With r2SCAN, we obtain for zinc-blende Si0.5Ge0.5 (remark: doubtful: it includes the strain energy of another functional's geometry) a ΔE_mix vs. Fd-3m Si and Fd-3m Ge of 22.75 meV per atom.

With GFN1-xTB (tight binding), we obtain for ordered Si0.625Ge0.375 in P-43m, No. 215 a ΔE_mix vs. Fd-3m Si and Fd-3m Ge of -67.57 meV per atom.

Calculations on Si3Ge5 in P-43m with PBEsol (remark: doubtful) yield a ΔE_mix vs. Fd-3m Si and Fd-3m Ge of 14.02 meV per atom.

With PBEsol, we obtain for ordered Si0.125Ge0.875 in P-43m, No. 215 a ΔE_mix vs. Fd-3m Si and Fd-3m Ge of 8.033 meV per atom.

Calculations on ordered Si0.875Ge0.125 in P-43m, No. 215 with PBE0 (remark: doubtful: it includes the strain energy of another functional's geometry) yield a ΔE_mix vs. Fd-3m Si and Fd-3m Ge of 4.736 meV per atom.

Calculations on ordered Si0.25Ge0.75 in P-4m2, No. 115 with PBE0 (remark: doubtful: it includes the strain energy of another functional's geometry) yield a ΔE_mix vs. Fd-3m Si and Fd-3m Ge of 9.411 meV per atom.